DFT results

SrSnO3 [P4/mbm] by HSE06 hybrid DFT -> onset of strong absorption (10 per μm) 4.744 eV, reflectance at 589 nm 10.05 %, refractive index at 589 nm 1.928, extinction coefficient at 589 nm 0.000, refractive index at 193 nm 2.143, extinction coefficient at 193 nm 0.285
FePt3 [I4/mmm], +0.75% equibiaxial strain in (001) by HSE06 hybrid DFT -> net magnetic moment 1.19 μB per atom [observed: unstrained FePt3 (disordered fcc, Fm-3m): saturation moment per atom 1 μB (disordered by cold working, low temperature)]